{"compound": "P-4m2 phase of Si3Ge in which aluminum substitutes for 12.5% of the germanium atoms (1.5×10²¹ dopants per cm³)", "system": "ordered alloy, periodic array of neutral dopants, at the undoped r2SCAN lattice, no spin-orbit coupling", "method": "DFT-r2SCAN", "remark": "not checked against measurements", "number of free holes per dopant": 1}
{"compound": "SiGe (F-43m) with In replacing 3.12% of the Ge atoms (7.3×10²⁰ cm⁻³)", "system": "ordered alloy, periodic array of neutral dopants, at the undoped r2SCAN lattice, no spin-orbit coupling", "method": "TASK on r2SCAN geometries", "remark": "not checked against measurements", "number of free holes per dopant": 1}
{"compound": "SiGe (F-43m) with Ga on 1.56% of the Ge sites (3.7×10²⁰ cm⁻³)", "system": "ordered alloy, periodic array of neutral dopants, at the undoped r2SCAN lattice, no spin-orbit coupling", "method": "LAK on r2SCAN geometries", "remark": "not checked against measurements", "number of free holes per dopant": 1}
{"compound": "heavily In-doped Si3Ge (P-4m2) with 2.08% substitution on the Si sublattice (7.5×10²⁰ cm⁻³)", "system": "ordered alloy, periodic array of neutral dopants, site beside 2 Si and 2 Ge, at the undoped r2SCAN lattice, site symmetry mm2, no spin-orbit coupling", "method": "LAK on r2SCAN geometries", "remark": "not checked against measurements; another form is close in energy, and other methods may prefer it", "number of free holes per dopant": 1}
{"compound": "GaAs (F-43m) with Be replacing 3.12% of the Ga atoms (6.9×10²⁰ cm⁻³)", "system": "periodic array of neutral dopants, at the undoped r2SCAN lattice, no spin-orbit coupling", "method": "LAK on r2SCAN geometries", "remark": "not checked against measurements", "number of free holes per dopant": 1}
{"compound": "SiGe (F-43m) with Tl replacing 3.12% of the Ge atoms (7.3×10²⁰ cm⁻³)", "system": "ordered alloy, periodic array of neutral dopants, at the undoped r2SCAN lattice, no spin-orbit coupling", "method": "DFT-r2SCAN", "remark": "not checked against measurements", "number of free holes per dopant": 1}
{"compound": "GaAs (F-43m) with Mg replacing 3.12% of the Ga atoms (6.9×10²⁰ cm⁻³)", "system": "periodic array of neutral dopants, at the undoped r2SCAN lattice, no spin-orbit coupling", "method": "HSE06 on r2SCAN geometries", "remark": "not checked against measurements", "number of free holes per dopant": 1, "calculated band gap of the undoped host [eV]": 1.304}
{"compound": "InP (F-43m) with Mg on 3.7% of the In sites (7.3×10²⁰ cm⁻³)", "system": "periodic array of neutral dopants, at the undoped r2SCAN+rVV10 lattice, no spin-orbit coupling", "method": "HSE06 on r2SCAN geometries", "remark": "not checked against measurements", "number of free holes per dopant": 1, "calculated band gap of the undoped host [eV]": 1.401}
{"compound": "2H-MoSe2 (P63/mmc) with V on 12.5% of the Mo sites (2.0×10²¹ cm⁻³)", "system": "bulk layered crystal, periodic array of neutral dopants, at the undoped r2SCAN+rVV10 lattice, no spin-orbit coupling", "method": "LAK on r2SCAN+rVV10 geometries", "remark": "not checked against measurements; one dopant per cell can't show mixed charge states", "number of free holes per dopant": 1}
{"compound": "GaAs (F-43m) with Ge on 1.56% of the As sites (3.4×10²⁰ cm⁻³)", "system": "periodic array of neutral dopants, at the undoped r2SCAN lattice, no spin-orbit coupling", "method": "LAK on r2SCAN geometries", "remark": "not checked against measurements", "number of free holes per dopant": 1}
{"compound": "GaAs (F-43m) with C on 3.7% of the As sites (8.1×10²⁰ cm⁻³)", "system": "periodic array of neutral dopants, at the undoped r2SCAN lattice, no spin-orbit coupling", "method": "TASK on r2SCAN geometries", "remark": "not checked against measurements", "number of free holes per dopant": 1}
{"compound": "Mg-doped GaN (P63mc, 2.08% of Ga sites substituted, 9.2×10²⁰ cm⁻³)", "system": "periodic array of neutral dopants, at the undoped r2SCAN lattice, no spin-orbit coupling", "method": "HSE06 on r2SCAN geometries", "remark": "not checked against measurements", "number of free holes per dopant": 1, "calculated band gap of the undoped host [eV]": 3.197}
{"compound": "2H-stacked MoS2 (P63/mmc) in which tantalum substitutes for 4.17% of the molybdenum atoms (impurity density 7.7×10²⁰ cm⁻³)", "system": "bulk layered crystal, periodic array of neutral dopants, at the undoped r2SCAN+rVV10 lattice, no spin-orbit coupling", "method": "LAK on r2SCAN+rVV10 geometries", "remark": "not checked against measurements", "number of free holes per dopant": 1}
{"compound": "Si (Fd-3m) with Al on 1.85% of the Si sites (9.2×10²⁰ cm⁻³)", "system": "periodic array of neutral dopants, at the undoped r2SCAN lattice, no spin-orbit coupling", "method": "TASK on r2SCAN geometries", "remark": "not checked against measurements", "number of free holes per dopant": 1}
{"compound": "2H-WSe2 (P63/mmc) with Ta on 2% of the W sites (3.2×10²⁰ cm⁻³)", "system": "bulk layered crystal, periodic array of neutral dopants, at the undoped r2SCAN+rVV10 lattice, no spin-orbit coupling", "method": "r2SCAN on r2SCAN+rVV10 geometries", "remark": "not checked against measurements", "number of free holes per dopant": 1}
{"compound": "2H-WSe2 (P63/mmc) with As on 1% of the Se sites (3.2×10²⁰ cm⁻³)", "system": "bulk layered crystal, periodic array of neutral dopants, at the undoped r2SCAN+rVV10 lattice, no spin-orbit coupling", "method": "TASK on r2SCAN+rVV10 geometries", "remark": "not checked against measurements", "number of free holes per dopant": 1}
{"compound": "2H-MoSe2 (P63/mmc) with Ta on 4.17% of the Mo sites (6.7×10²⁰ cm⁻³)", "system": "bulk layered crystal, periodic array of neutral dopants, at the undoped r2SCAN+rVV10 lattice, no spin-orbit coupling", "method": "TASK on r2SCAN+rVV10 geometries", "remark": "not checked against measurements", "number of free holes per dopant": 1}
{"compound": "c-Si (Fd-3m) containing 1.5×10²¹ Ga atoms per cm³ on lattice sites (3.12 at.%)", "system": "periodic array of neutral dopants, at the undoped r2SCAN lattice, no spin-orbit coupling", "method": "LAK on r2SCAN geometries", "remark": "not checked against measurements", "number of free holes per dopant": 1}
{"compound": "2H-stacked MoSe2 (P63/mmc) in which arsenic substitutes for 2.08% of the selenium atoms (impurity density 6.7×10²⁰ cm⁻³)", "system": "bulk layered crystal, periodic array of neutral dopants, at the undoped r2SCAN+rVV10 lattice, no spin-orbit coupling", "method": "LAK on r2SCAN+rVV10 geometries", "remark": "not checked against measurements", "number of free holes per dopant": 1}
{"compound": "InP (F-43m) with Cd replacing 1.56% of the In atoms (3.1×10²⁰ cm⁻³)", "system": "periodic array of neutral dopants, at the undoped r2SCAN+rVV10 lattice, no spin-orbit coupling", "method": "DFT-r2SCAN", "remark": "not checked against measurements", "number of free holes per dopant": 1}
{"compound": "SiGe (F-43m) with Tl replacing 1.56% of the Ge atoms (3.7×10²⁰ cm⁻³)", "system": "ordered alloy, periodic array of neutral dopants, at the undoped r2SCAN lattice, no spin-orbit coupling", "method": "TASK on r2SCAN geometries", "remark": "not checked against measurements", "number of free holes per dopant": 1}
{"compound": "2H-stacked MoSe2 (P63/mmc) in which arsenic substitutes for 1% of the selenium atoms (impurity density 3.2×10²⁰ cm⁻³)", "system": "bulk layered crystal, periodic array of neutral dopants, at the undoped r2SCAN+rVV10 lattice, no spin-orbit coupling", "method": "r2SCAN on r2SCAN+rVV10 geometries", "remark": "not checked against measurements", "number of free holes per dopant": 1}
{"compound": "SiGe (F-43m) with B replacing 0.926% of the Ge atoms (2.2×10²⁰ cm⁻³)", "system": "ordered alloy, periodic array of neutral dopants, at the undoped r2SCAN lattice, no spin-orbit coupling", "method": "DFT-r2SCAN", "remark": "not checked against measurements", "number of free holes per dopant": 1}
{"compound": "2H-MoSe2 (P63/mmc) with P on 1.56% of the Se sites (5.0×10²⁰ cm⁻³)", "system": "bulk layered crystal, periodic array of neutral dopants, at the undoped r2SCAN+rVV10 lattice, no spin-orbit coupling", "method": "LAK on r2SCAN+rVV10 geometries", "remark": "not checked against measurements", "number of free holes per dopant": 1}